{"formula": "N on Si's site with added H near the interface of nitrided SiO2 on Si(001)", "case": "in the silicon, 7.6 Å away from interface 1", "xc": "HSE06 hybrid DFT", "remark": "one site in one model; the passivant doesn't stay bonded at the defect; not checked against measurements", "E_bind (E_F at Si VBM, relative to interstitial H at 8.6 Å depth in Si, positive = bound) [eV]": 1.16, "energy released on capture of an interstitial H atom from 8.6 Å inside the Si with the Fermi level midway between the VBM and CBM of Si [eV]": 2.11, "H binding energy referenced to an interstitial site 8.6 Å inside the Si (Fermi energy at the CBM of Si, positive if favorable) [eV]": 1.77}